Computed values

a-Zn0.8W0.2O1.4 by r2SCAN+rVV10 (remark: a learned potential made the glass) -> harmonic heat capacity at 100 K 0.206 kJ/(kg K), harmonic heat capacity at 150 K 0.285 kJ/(kg K), harmonic heat capacity at 200 K 0.343 kJ/(kg K), harmonic heat capacity at 250 K 0.386 kJ/(kg K), harmonic heat capacity at room temperature 0.418 kJ/(kg K), harmonic heat capacity at 400 K 0.459 kJ/(kg K)